First-principles data

orthorhombic LiGeNO (No. 59) / r²SCAN / lattice parameter a 2.874 angstrom / length of lattice vector b 4.020 angstrom / length of lattice vector c 5.996 angstrom / ρ_calc 5.255 g/cm^3 / avg. NN distance rNN 1.975 angstrom
rhombohedral In3Al2P2Sb3 (No. 160), uniaxially strained by -1.5% along [1-100] / r²SCAN / lattice parameter a 4.279 angstrom / length of lattice vector c 53.74 angstrom / ρ_calc 4.777 g/cm^3 / avg. NN distance rNN 2.600 angstrom / shortest In nearest-neighbour distance 2.559 angstrom / maximum first-shell In–neighbour separation r_max 2.800 angstrom
tetragonal RhNiMg2 (No. 123) / r²SCAN / lattice parameter a 4.273 angstrom / length of lattice vector c 3.114 angstrom / ρ_calc 6.140 g/cm^3 / avg. NN distance rNN 2.644 angstrom / mean nearest-neighbour (NN) distance of magnesium for a coordination number of 8 2.644 angstrom
TiVRuC (P-3m1) / r²SCAN / lattice parameter a 2.912 angstrom / length of lattice vector c 12.99 angstrom / ρ_calc 7.379 g/cm^3 / avg. NN distance rNN 2.200 angstrom
Ga4As3Sb (P3m1) / r²SCAN / lattice parameter a 4.079 angstrom / length of lattice vector c 13.47 angstrom / ρ_calc 5.351 g/cm^3 / avg. NN distance rNN 2.480 angstrom
monoclinic ordered Mg0.5Hg0.5O (No. 15) / HSE / lattice parameter a 12.45 angstrom / length of lattice vector b 3.154 angstrom / length of lattice vector c 5.747 angstrom / ρ_calc 8.134 g/cm^3 / avg. NN distance rNN 2.016 angstrom / conventional unit-cell parameter β 111.6 °
rhombohedral zinc(II) sulfide (ZnS) (No. 160), biaxially strained by +1.5% in the (0001) plane / HSE / lattice parameter a 3.893 angstrom / length of lattice vector c 37.29 angstrom / ρ_calc 3.968 g/cm^3 / avg. NN distance rNN 2.356 angstrom / shortest S nearest-neighbour distance 2.354 angstrom / maximum first-shell S–neighbour separation r_max 2.371 angstrom [experimental value: unstrained ZnS (12R, R3m): a = 3.82, c = 37.44 Å; unstrained ZnS (β, hexagonal 6mm, P63mc): density = 4.1 g/cm³ (single crystal)]
tetragonal Sr2CoPdN (No. 123) / r²SCAN / lattice parameter a 5.376 angstrom / length of lattice vector c 3.486 angstrom / ρ_calc 5.843 g/cm^3 / avg. NN distance rNN 2.413 angstrom / mean nearest-neighbour (NN) distance of strontium for a coordination number of 2 2.688 angstrom